[Ag(CN)3]2− in water, trigonal planar, singlet, ligand bound by 3 C; ligand, in any protonation state: cyanide by B3LYP-D4/C-PCM with no outer waters => distance from Ag to the nearest C donor atom of the ligand 2.177 Å, longest bond length from Ag to the ligand's C 2.182 Å